Calculated properties

With HSE06, we obtain for Zn2Ge2As3P (C2, #5) a theoretical least direct gap of 1.35 eV.